{"formula": "PbCeGe₂O₈", "sg": "No. 82", "xc": "r2SCAN", "volume [Å³ per atom]": 12}
{"formula": "CuSnSi₃As₃", "sg": "No. 8", "xc": "r2SCAN", "volume [Å³ per atom]": 22}
{"formula": "NaLiSiB₃", "sg": "No. 164", "xc": "HSE06", "calculated least direct gap [eV]": 2.25}
{"formula": "CaPbBi₂Mn₄Al₂O₁₆", "sg": "No. 6", "xc": "r²SCAN+rVV10", "bulk modulus [GPa]": 112}
{"formula": "CuAl3PN5", "sg": "C2221", "xc": "DD-r²SCANH with spin-orbit coupling", "calculated band gap [eV]": 3.5}
{"formula": "Ba8PdTa16O24(PO3)(PO4)15", "sg": "R3", "xc": "HSE06", "calculated band gap with spin-orbit coupling [eV]": 2.46}
{"formula": "Mo₃Ga₃Ge₂As(201) slab", "sg": "No. 5", "xc": "r²SCAN+rVV10", "work function [eV]": 4.5}
{"formula": "Rb2Sr2GeNb2O10", "sg": "Ccce", "xc": "r2SCAN", "volume [Å³ per atom]": 14}
{"formula": "AgTa₃Se₆(001) slab", "sg": "No. 36", "xc": "r2SCAN", "surface energy [J/m²]": 0.3}
{"formula": "La₅CoS₄", "sg": "No. 87", "xc": "r2SCAN", "volume [Å³ per atom]": 26}
{"formula": "Mo₉S₂₆", "sg": "No. 8", "xc": "r²SCAN+rVV10", "density [g/cm³]": 3.46, "energy above competing phases [meV/atom]": 34, "cohesive energy [eV/atom]": 4.54}
{"formula": "Lu2Te3", "sg": "C2/m", "experiment": "Lu2Te3 (orthorhombic, Fddd): density = 7.8 g/cm³ (298 K)", "xc": "r²SCAN+rVV10", "density [g/cm³]": 7.45, "energy above competing phases [meV/atom]": 56, "cohesive energy [eV/atom]": 4.83}